BaPdTe, (110)-oriented film, ca. 11 Å thick, in the ordered crystal's own setting
functional: DFT (r2SCAN)
calculated smallest valence-to-conduction band gap at the same k-point: 0.685 eV